First-principles data

With r2SCAN+D3(BJ), we obtain for ordered ScSbSe₁.₅Te₁.₅ in Pm, No. 6 (under 1 GPa) a longest center-to-vertex distance in the Te coordination polyhedron of 3.046 Å and a relative change in volume ΔV/V0 of -3.126 %.

With HSE06+D3, we obtain for In2GaTeSe2 in Cm (-2% uniaxial strain along [100]) a longest center-to-vertex distance in the Te coordination polyhedron of 2.795 Å.